Task: estimate the r²SCAN result for SnS with 10% SnSe, doped with 10^18.55 cm⁻³ K, grown at 400 °C with anion share 0.85.
Answer: log₁₀ of the hole density in cm⁻³ 19.68 and common logarithm of the compensating charge per cubic centimetre 12.11